Computed values

At the PBEsol level, Mg2BeZn2Te5 (I-4m2) shows a m_h* (harmonic average over directions) of 0.316 mₑ.
According to BEEF-vdW, C6H2B2Cl2Se4 (P-1) (remark: doubtful) has a m_h* (harmonic average over directions) of 3.170 mₑ.